Computed values

When the polar orthorhombic hafnia-structured HfO₂(100)/Ru(0001) interface is calculated with r²SCAN+rVV10 (remark: this method failed a lab check: a work of adhesion's change between two substrates), the interfacial work of separation is 1.76 J m⁻², the work of adhesion (limited to the metal's work of cohesion) is 1.76 J m⁻² and the Young's contact angle is 117 degrees. We ran r²SCAN+rVV10 on the N-terminated tungsten carbide-structured TaN(0001)/Ir(111) interface (remark: this method failed its lab check) and found that its interfacial work of separation is 2.85 J m⁻², its work of adhesion (limited to the metal's work of cohesion) is 2.85 J m⁻² and its Young's contact angle is 91 degrees. When MgPd(110) (Pm3̄m) on BiFeO₃(112̄0) (R3c) is calculated with r²SCAN+rVV10 (remark: this method failed a lab check: work of separation), the interfacial work of separation is 2.00 J m⁻². When the Ti-terminated Ti₂SC(0001)/Bi(0001) interface is calculated with r²SCAN+rVV10, the interfacial work of separation is 2.53 J m⁻², the work of adhesion (limited to the metal's work of cohesion) is 0.62 J m⁻², the Young's contact angle is 0 degrees and the interfacial separation is 2.34 Å.